formula & space group & case & method & remark & result \\
\hline
reaction CCHC* → CHC* + C* on Ru(0001) precovered with 3.9 CO per nm² & - & slab cell with a surface area of 1.02 nm² & harmonic transition-state theory on r2SCAN+rVV10//rev-vdW-DF2 & the same calculation in rev-vdW-DF2 missed its lab check on clean surfaces' barriers & log10(k$_f$/s⁻¹) at 200 °C 3.5; log10(k$_f$/s⁻¹) at 300 °C 5.2; log10(k$_f$/s⁻¹) at 400 °C 6.5; log10 of the reverse rate constant in s⁻¹ at 300 °C, per site at unit coverages 1.9 \\
tetragonal MoSi$_2$ (molybdenum disilicide) & No. 139 & N atoms dispersed at random in the lattice interstices, 5.8 defects per 100 lattice sites & r2SCAN on PBEsol geometries & - & approx. Mo share of PDOS(E$_F$) 85 %; approx. Si share of PDOS(E$_F$) 12 %; approx. N share of PDOS(E$_F$) 3 % \\
gas-phase ion-pair formation e⁻ + SiH2(NMe2) → SiH(NMe2)⁺ + H⁻ + e⁻ & - & - & CCSD(T)//ωB97X-D3(BJ) & not checked against measurements & E$_{th}$ (thermochemical, 0 K) 9.46 eV \\
the reaction SiF* + H* → HF* + Si* on W(110) & - & - & harmonic transition-state theory on rev-vdW-DF2 & this method missed its lab check on barriers; a lower path, on which other bonds change too, may exist & log10 of the site-normalized forward rate constant in s⁻¹ at unit coverages, 200 °C -13.1; log10 of the site-normalized forward rate constant in s⁻¹ at unit coverages, 300 °C -8.4; log10 of the site-normalized forward rate constant in s⁻¹ at unit coverages, 400 °C -5.1; log10 of the reverse rate constant in s⁻¹ at 300 °C, per site at unit coverages 7.5 \\
amorphous mixed oxide of indium, gallium and zinc in the atomic proportions 1:3:2 & - & Zn atom (bonded to 5 O at 1.95 to 2.32 Å), melt-quench model no. 4, without defects & HSE06 on r2SCAN geometries & such values missed their lab check; a learned potential made the glass & C_Q(⁶⁷Zn) 22.2 MHz \\
amorphous In-Ga-Zn oxide (In:Ga:Zn = 5:1:6) & - & O atom (neighbours Ga at 1.87 Å (which has 3 O), In at 2.23 Å (5 O), In at 2.29 Å (6 O), In at 2.32 Å (6 O); 2.68 Å from the defect) at an O vacancy (charge +1; the missing O was bonded to 2 In, 1 Ga and 1 Zn; nearest metals Ga at 1.8 Å, In at 2.0 Å, Zn at 2.4 Å, In at 2.7 Å and In at 3.6 Å) & LAK on r2SCAN geometries & not checked against measurements; a learned potential made the glass; this form is never the stable one in HSE06 & ¹⁷O isotropic hfcc -48.7 MHz; ¹⁷O HFC tensor principal value of least magnitude -35.4 MHz; principal ¹⁷O hyperfine coupling constant of intermediate magnitude -35.9 MHz; ¹⁷O hyperfine coupling A$_{zz}$ (largest-magnitude principal value) -74.8 MHz \\
Si DB backed by three O atoms near the Si$_{0.75}$Ge$_{0.25}$(001)/SiO$_2$ interface, Si$_{0.75}$Ge$_{0.25}$ strained to Si & - & 3.6 Å into the amorphous SiO2 from interface 2, total charge 0, reaction: Si-F + H2O → Si-OH + HF & HISS & one path at one site in one model; not checked against measurements & energy of the initial state with respect to a lone neutral passivated site and a free H$_2$O molecule -0.11 eV; ΔE$_{TS}$ relative to a lone neutral passivated DB and H$_2$O gas 1.29 eV \\
outward H diffusion at Rh(100) & - & 1.7 H atoms/nm², from the most stable subsurface site within 2.15 Å of the surface to the most stable surface site & BEEF-vdW on rescaled rev-vdW-DF2 geometries & - & overall activation energy (no ZPE) 0.26 eV \\
CH$_3$I_ads → CH$_3$_ads + I_ads on silicon-terminated tetragonal WSi$_2$(112) & - & - & rev-vdW-DF2 & not checked against measurements & ΔE$_r$ (each adsorbed species calculated separately) -2.19 eV \\
hexagonal La2O3 & P-3m1 & F on O's site, on the 1a site with 6 La + 6 O neighbours at a mean 2.94 Å & DD-RSH-CAM & a lower state may be missing; a further charge may be stable; this method missed its lab check & upper limit of the stable charge-state range 1 e \\
Ge & Fd-3m & As on Ge's site at the intrinsic stacking fault on (111), charge +1 & r²SCAN & - & net atomic charge of As from Bader analysis, site nearest the fault plane -0.45 e; nearest-neighbour distance of As at the site closest to the fault plane 2.504 Å; Q$_{Bader}$(As), far from the fault -0.45 e; As nearest-neighbour distance far from the fault plane 2.505 Å \\
bare p(2x2) Si(100) slab with buckled Si–Si dimers & - & band of the symmetric C-H stretch of CH3 bonded to N (the lower in wavenumber of 2 such; 3 modes per cell) at the reacting site after the step Hf(NEtMe)4 → Hf(NEtMe)3* + NEtMe*, 1.2 nm² per periodic cell & PBEsol & the product may have lower forms & average length of the stretching bonds 1.112 Å \\
gas-phase ion-pair formation e⁻ + MoMe(CO) → MoMe⁻ + CO⁺ + e⁻ & - & - & r2SCAN-D4//ωB97X-D3(BJ) & not checked against measurements & E$_{th}$ (thermochemical, 0 K) 14.58 eV \\
4H-silicon carbide & - & silicon vacancy defect, h configuration on the Si sublattice, M(q = 0) = 2 μ_B, M(q = -1) = 3 μ_B, with the q = 0 state metastable & DD-r2SCAN & may be a broken-symmetry spin state; such values missed their lab check & full width at half maximum of the emission band at 0 K for electron capture at charge 0 0.33 eV; emission FWHM at 0 K for hole capture in charge state -1 0.32 eV \\
K atom inserted into amorphous Ti$_{42}$C$_{17}$N$_{41}$ & - & initially placed in the largest voids and relaxed, averaged over sites & PBEsol on r2SCAN geometries & the same calculation in r2SCAN missed its lab check; a learned potential made the glass; single hops understate the barrier to diffusion & energy barrier of the most facile single hop 1.00 eV; formation energy of the saddle-point configuration of the lowest-barrier hop, with μ_K = E(bulk K) 1.81 eV \\
rhombohedral SrNi$_{12}$B$_6$ & No. 166 & cell and coordinates from the r²SCAN meta-GGA & r2SCAN with spin–orbit coupling & - & areal ballistic conductance for transport normal to the (0001) plane 0.517 ×10¹⁵ S/m²; areal ballistic conductance for transport normal to the (10$\bar{1}$0) plane 0.518 ×10¹⁵ S/m²; areal ballistic conductance for transport normal to the (11$\bar{2}$0) plane 0.508 ×10¹⁵ S/m²; areal ballistic conductance for transport normal to the (10$\bar{1}$1) plane 0.512 ×10¹⁵ S/m² \\